Calculations on the reaction O-H* + Hf(NEtMe)4 → O-Hf(NEtMe)3* + HNEtMe (Hf(NEtMe)4 = tetrakis(ethylmethylamido)hafnium) at a full inhibitor layer of trimethoxy(propyl)silane (bound by Si(nPr)(OMe)3 + H* → SiC5H13O2* + CH4O; 2.8 per nm²), less one molecule per cell, on amorphous SiO2 with 4.1 OH/nm² (1.45 nm² periodic slab model) with HSE06-D3(BJ)//r2SCAN+rVV10 (remark: not checked against measurements; from a constrained structure, not a true saddle; one patch of a glass that a learned potential made; the slab has a lower form) yield a saddle-point energy relative to the isolated reactants of -0.93 eV. With optB88-vdW//r2SCAN+rVV10, we obtain for the reaction Hf(NMe2)4 → Hf(NMe2)3* + NMe2* (Hf(NMe2)4 = tetrakis(dimethylamido)hafnium) at a full inhibitor layer of acetic acid (bound by AcOH → C2H3O2* + ½ H2; 7.4 per nm²) on clean (110) facet of W (1.48 nm² periodic slab model) (remark: not checked against measurements; from a constrained structure, not a true saddle; the inhibitors move aside, over an unknown barrier) a saddle-point energy relative to the isolated reactants of 5.86 eV, an activation barrier from the adsorbed state of 6.63 eV and an inhibitor-induced shift in transition-state energy (inhibited minus uninhibited surface, each at its best site) of 8.82 eV. With rev-vdW-DF2//r2SCAN+rVV10, we obtain for the reaction [C4H9O3P]H* + HfCl4 → [C4H9O3P]HfCl3* + HCl at a full inhibitor layer of butylphosphonic acid (bound by BuPO3H2 + OH* → PC4H10O3* + H2O; 4.7 per nm²), less one molecule per cell, on amorphous Ta2O5 with 4.7 OH/nm² (1.27 nm² periodic slab model) (remark: not checked against measurements; from a constrained structure, not a true saddle; one patch of a glass that a learned potential made; the products lie above the transition state; the reference layer relaxed to a lower form; the slab has a lower form) a saddle-point energy relative to the isolated reactants of -0.85 eV. Calculations on the reaction S-S + HF → S-F + H-S of one molecule with one S-S bond in amorphous GeS2 (at one 2.06 Å bond picked for a low transition state, with the attacked S bonded to 2 S, and the leaving S to 1 S and 1 Ge at an angle of 96° to the bond) with rev-vdW-DF2 on r2SCAN+rVV10 geometries (remark: barely checked against measurements; a learned potential made the glass; other bonds change too; probably about 0.2 eV too low, to judge by coupled cluster on molecules) yield an ETS (vs. free gas + empty glass) of 1.69 eV and an ETS − E(lowest state of the molecule beside the bond) of 1.98 eV.